Simulation summary

With ωB97X-D3(BJ), we obtain for the transition state of the gas-phase reaction Ru(C2H5)Cp(CO)2 + Si(OH)(OSiH3)3 → Ru(C2H5)(OH)(CO)2 + Si(OSiH3)3(cyclo[CHCHCHCHCH]) (singlet path, step 1 of 2; second reactant: a molecular model of a lone silanol; surface modeled: silica) (remark: another of the model's groups binds in the highest saddle, which may lie too low) a r(Si–C) for the bond made in the reaction of 2.27 Å and a Si-C Mayer bond order (bond formed by the reaction) of 0.45.

Calculations on the second intermediate in the aqueous cleavage of the Si-C bond of SiF3-C2H5 (a cluster model of a low-k film, as made or after a plasma) by HF2⁻ (3 further explicit waters, etchant at 1 mol/L, associative path; at this point: adduct) with B3LYP-D4/C-PCM yield an interatomic distance r(Si-C) for the bond to the departing group of 1.918 Å.

With ωB97X-D3(BJ), we obtain for the transition state of the gas-phase ligand exchange Ti(CH3)2Cp2 + SiH3N(CH3)2 → Ti(N(CH3)2)(CH3)Cp2 + SiH3CH3 (singlet path) a r(Si–C) for the bond being formed of 2.25 Å and a forming-bond Si-C Mayer BO of 0.54.

Calculations on the intermediate in the aqueous oxidation of the Si-C bond of Si(OH)2F-CH3 (a cluster model of a low-k organosilicate) by H2O2 (3 further explicit waters, etchant at 1 mol/L, multistep oxidation; at this point: adduct) with B3LYP-D4/C-PCM yield an interatomic distance r(Si-C) for the bond to the departing group of 1.870 Å.

Calculations on the gas-phase insertion Si(CH3)4 + SiCl2 → CH3Si(CH3)2SiCl2CH3 with ωB97X-D3(BJ) yield a Si–C distance in the product (broken bond) of 3.59 Å, a Mayer bond order of the broken Si-C bond in the product of 0.00, a Si-Si distance (new bond in the product) of 2.32 Å, a Si-Si Mayer bond order (new bond in the product) of 0.89, a length of the new silicon–carbon bond in the reaction product of 1.86 Å and a product Mayer bond order for the newly created Si–C bond of 1.16.

Calculations on the second transition state in the aqueous cleavage of the Si-C bond of SiF3-CH2F (a cluster model of a low-k film, as made or after a plasma) by water (3 further explicit waters, in pure water, associative path; at this point: Si-C breaks and H transfer) with B3LYP-D4/C-PCM yield an interatomic distance r(Si-C) for the bond to the departing group of 2.128 Å and an imag. freq. (abs. value) of 1265 cm⁻¹.

Calculations on the transition state of the gas-phase reaction Hf(CH3)2Cp2 + Si(OH)3(Si(OH)3) → Hf(Si(OH)3)(CH3)Cp2 + Si(OH)3(CH3) (singlet path, step 2 of 2; second reactant: a molecular model of an oxygen vacancy, which is an Si-Si bond; surface modeled: silica) with ωB97X-D3(BJ) (remark: another of the model's groups binds in the highest saddle, which may lie too low) yield a r(Si–C) for the bond made in the reaction of 1.88 Å and a Si-C Mayer bond order (bond formed by the reaction) of 1.13.

With B3LYP-D4/C-PCM, we obtain for the intermediate in the aqueous cleavage of the Si-C bond of Si(OH)3-CH2F (a cluster model of a low-k film, as made or after a plasma) by OH⁻ (3 further explicit waters, etchant at 1 mol/L, associative path; at this point: adduct) an interatomic distance r(Si-C) for the bond to the departing group of 1.914 Å.

With ωB97X-D3(BJ), we obtain for the transition state for the gas-phase ligand-exchange reaction AlH2(CH3) + SiH4 → AlH3 + SiH3CH3 (singlet path) a r(Si–C) for the bond being formed of 2.25 Å and a forming-bond Si-C Mayer BO of 0.54.

With B3LYP-D4/C-PCM, we obtain for SiF3-C6H5(aq) (before any attack on the bond shown by the dash) an interatomic distance r(Si-C) for the bond to the departing group of 1.817 Å.

Calculations on the intermediate formed in water when OH⁻ cleaves the Si-C bond of Si(OH)3-CH3 (cluster model of a low-k organosilicate) (no further explicit waters, etchant at 1 mol/L, associative path; at this point: adduct) with B3LYP-D4/C-PCM yield an interatomic distance r(Si-C) for the bond to the departing group of 1.891 Å.

Calculations on vapor-phase GeH2 insertion into a bond of SiH(CH3)3 producing CH3GeH2SiH(CH3)CH3 with ωB97X-D3(BJ) yield a Si–C distance in the product (broken bond) of 3.55 Å, a Mayer bond order of the broken Si-C bond in the product of 0.00, a length of the new silicon–germanium bond in the reaction product of 2.37 Å, a product Mayer bond order for the newly created Si–Ge bond of 0.95, a length of the new germanium–carbon bond in the reaction product of 1.96 Å and a product Mayer bond order for the newly created Ge–C bond of 1.06.

With ωB97X-V, we obtain for the transition state of the gas-phase reaction MoOCl4 + Si(CH3)(OSiH3)3 → Mo(OSi(OSiH3)3)(CH3)Cl4 (singlet path; second reactant: a molecular model of a methyl; surface modeled: a low-k organosilicate) a breaking Si–C bond length of 2.22 Å, a Mayer bond index of the breaking Si···C bond of 0.39, a r(Mo–C) for the bond being formed of 2.31 Å, a forming-bond Mo-C Mayer BO of 0.75, a r(Si–O) for the bond being formed of 2.07 Å and a forming-bond Si-O Mayer BO of 0.36.